First-principles data

compound	space group	system	functional	remark	result
intermetallic Fe5Ni4	I4/mmm, tetragonal	-	DFT (r2SCAN)	-	energy of formation -0.03 eV/atom
scandium hafnium oxide Sc3HfO	Pm-3m, cubic	no spin	r²SCAN+rVV10	-	volume 18.1 Å³/atom
palladium gold boride Pd4AuB	C2/m, monoclinic	-	r²SCAN, harmonic	-	lowest optical phonon at Γ (negative if imaginary) by r2SCAN 91 cm⁻¹; highest phonon at Γ without the LO shift by r2SCAN 580 cm⁻¹; lowest phonon among the waves that double the cell (negative if imaginary) by r2SCAN 51 cm⁻¹; most imaginary phonon (negative, or 0 if there is none) by r2SCAN 0 cm⁻¹; top of the phonon spectrum by r2SCAN 601 cm⁻¹; mean phonon frequency by r2SCAN 192 cm⁻¹
intermetallic Y5Co5Ga	Cmcm, orthorhombic	-	r²SCAN+rVV10	-	shear modulus 29 GPa; Young's modulus 79 GPa
zirconium tantalum carbide ZrTa2C3	P-3m1, trigonal	(10-13) surface plane	DFT-PBEsol	-	work function 3.11 eV
neodymium cobalt silicide NdCoSi	P4/nmm, tetragonal	-	DFT (r2SCAN)	-	shear modulus 42 GPa; Young's modulus 105 GPa
ruthenium vanadium oxide RuVO4	Cmmm, orthorhombic	-	DFT (r2SCAN)	-	largest atomic moment 0.96 μB; magnetisation 0.17 T; size of the spin polarisation at Fermi level 80 %; lead of parallel spins over the best other order -38 meV per magnetic atom
copper arsenide CuAs3	I-42d, tetragonal	-	DFT (r2SCAN)	-	volume 21.6 Å³/atom
strontium platinum arsenide SrPt6As2	Pa-3, cubic	-	DFT (r2SCAN)	-	energy of formation -0.55 eV/atom
zirconium niobium hydride ZrNb2H6	Immm, orthorhombic	-	G₀W₀@r²SCAN	-	lifetime of electrons at 2 eV by G0W0 4.5 fs; inelastic mean free path of electrons at 2 eV by G0W0 2.1 nm; inelastic mean free path of electrons at 5 eV by G0W0 0.7 nm; lifetime of holes at 2 eV by G0W0 4.3 fs; inelastic mean free path of holes at 2 eV by G0W0 2.2 nm
mullite-type Al4Bi2O9	-	(010) surface plane	DFT (r2SCAN)	-	ionization energy 5.87 eV
zircon-type scandium phosphate	I41/amd, tetragonal	-	DFT (r2SCAN)	-	mean electron mass 4.47 m_e
Be2Si2Sb3P	C2, monoclinic	-	a thermal average over PBEsol's bands (fitted to HSE06's, with spin-orbit coupling)	-	electrons' conductivity mass on HSE06's bands 0.426 mₑ; holes' conductivity mass on HSE06's bands 0.297 mₑ
AlSiCN	Pca21, orthorhombic	-	DFT (r2SCAN)	-	shear modulus 160 GPa; Young's modulus 385 GPa
lithium zinc indium fluoride LiZnInF6	P321, trigonal	-	perturbation theory (r²SCAN)	-	electronic permittivity, as AMSET was given it 2.3
SrAg2SnS4	I222	-	DFT (r2SCAN)	-	density 4.75 g/cm³; energy above competing phases -7 meV/atom; cohesive energy 3.70 eV/atom
B2 InY	Pm-3m, cubic	-	DFT (r2SCAN)	-	energy of formation -0.60 eV/atom
HgNa2GeTe4	I-42m, tetragonal	-	HSEsol	-	volume 29.0 Å³/atom
rock-salt lanthanum monoxide	-	-	DFT (r2SCAN)	-	volume 17.1 Å³/atom
Sc4SiTe3	P2/c, monoclinic	(010) surface plane	DFT (r2SCAN)	-	work function 3.49 eV
lutetium gallium garnet (Lu3Ga5O12)	Ia-3d, cubic	-	r²SCAN, averaged at 300 K, over all directions	-	mean hole mass 5.31 mₑ
yttrium nickel manganese oxide Y4NiMn3O12	P-1, triclinic	-	Boltzmann equation in r²SCAN	-	share of the lattice thermal conductivity that is tunnelling between modes at 300 K by the Boltzmann equation in r2SCAN 9.83 %; mean width of the phonons, as a share of their frequency, at 300 K by the Boltzmann equation in r2SCAN 1.93 %
Ga4HgP4Se	R3m, rhombohedral	-	hybrid DFT (HSE06)	-	energy of formation -0.45 eV/atom
Sr2GeSe4	Ama2	temperature: 300	DFT-PBEsol	-	lattice thermal conductivity along c at 300 K by the Boltzmann equation in PBEsol 0.59 W/(m K)
barium sulfide Ba2S3	I41md, tetragonal	-	a photodiode's simulation (drift-diffusion, with HSE06's gap and carriers and r²SCAN+rVV10's spectrum)	-	bandwidth-efficiency product 0.00 GHz
calcium indium phosphide CaIn2P2	P63/mmc, hexagonal	-	hybrid DFT (HSE06)	without LO-TO splitting	top optical phonon 306 cm-1
yttrium copper silicide YCuSi2	Cmcm, orthorhombic	(111) surface plane	DFT (r2SCAN)	-	surface energy 1.08 J/m2
GaMg2PN4	Pmn21, orthorhombic	temperature: 300, mass of: Ga, mass: 27.0	Boltzmann equation in r²SCAN, with Ga's mass set to 27	-	mean lattice thermal conductivity at 300 K by the Boltzmann equation in r2SCAN, with one element's mass changed 54.53 W/(m K); lattice thermal conductivity in its best direction at 300 K by the Boltzmann equation in r2SCAN, with one element's mass changed 62.43 W/(m K); lattice thermal conductivity in its worst direction at 300 K by the Boltzmann equation in r2SCAN, with one element's mass changed 42.26 W/(m K); ratio of the best direction's lattice thermal conductivity to the worst's at 300 K by the Boltzmann equation in r2SCAN, with one element's mass changed 1.48; mean lattice thermal conductivity with one isotope of each element at 300 K by the Boltzmann equation in r2SCAN, with one element's mass changed 56.70 W/(m K); mean width of the phonons, as a share of their frequency, at 300 K by the Boltzmann equation in r2SCAN, with one element's mass changed 0.47 %
barium iron molybdenum oxide Ba3FeMoO7	I4mm, tetragonal	-	r²SCAN+U, with PBEsol+U's ε∞	-	highest vibration at Γ, with the longitudinal shift 787 cm⁻¹
tungsten nitride W5N6	P63/mcm, hexagonal	(10-12) surface plane	DFT (r2SCAN)	-	work function 4.00 eV
holmium tungsten oxide Ho6WO12	R-3, rhombohedral	-	r²SCAN+rVV10	-	energy of formation -3.73 eV/atom
ordered Hf0.5Zr0.5N	P4/mmm, tetragonal	(210) surface plane	DFT (r2SCAN)	-	surface energy 2.11 J/m2